Calculated properties

We ran PBE+D3(BJ) on tetragonal CaCs2H2Cl2 (space group #123) (using the Rb2CaH2Cl2 cell parameters) and found that its hole eff. mass (directional harmonic avg.) is 2.496 m0.
When NaMgBO3 (space group C2/c) is calculated with LDA (remark: doubtful), the hole eff. mass (directional harmonic avg.) is 1.595 m0.
We ran PBE on alpha-gallium(III) phosphate (space group #152) ((0001)-plane biaxial strain: -0.75%) (remark: doubtful: the differences between the cells may be largely numerical noise or rounding) and found that its hole eff. mass (directional harmonic avg.) is 8.059 m0.
When MoSSe (space group Cm) (-1.2% biaxial strain in the (100) plane) is calculated with GFN1-xTB (tight binding) (remark: doubtful), the hole eff. mass (directional harmonic avg.) is 1.730 m0.
We ran rev-vdW-DF2 on orthorhombic AlB3N2As2 (space group #25) (at 6 gigapascals) (remark: doubtful: the gap is so narrow that the bands may be inverted) and found that its hole eff. mass (directional harmonic avg.) is 0.335 m0.
When GeSn2N4 (space group P21/m) (-2% uniaxial strain along [001]) is calculated with PBEsol (remark: doubtful), the hole eff. mass (directional harmonic avg.) is 6.035 m0.
We ran PBEsol on YScGaN3 (space group Imm2) and found that its hole eff. mass (directional harmonic avg.) is 0.437 m0.
When rhombohedral LaBa2SbO6 (space group #148) (strained +0.75% in shear between [1-100] and [11-20]) is calculated with PBEsol (remark: doubtful), the hole eff. mass (directional harmonic avg.) is 6.957 m0.
We ran LDA on monoclinic ordered InGa0.5Al0.5O3 (space group #8) (+2% (001) biaxial strain, out-of-plane dimension fixed) and found that its hole eff. mass (directional harmonic avg.) is 3.822 m0.
We ran r2SCAN+rVV10 on tetragonal CdGeO2 (space group #129) (remark: doubtful) and found that its hole eff. mass (directional harmonic avg.) is 1.603 m0.
When rhombohedral TaCo3Li2O8 (space group #166) is calculated with PBEsol, the hole eff. mass (directional harmonic avg.) is 2.684 m0.
When Mg2Zn2SeTe3 (space group R3m) is calculated with vdW-DF-cx, the hole eff. mass (directional harmonic avg.) is 0.294 m0.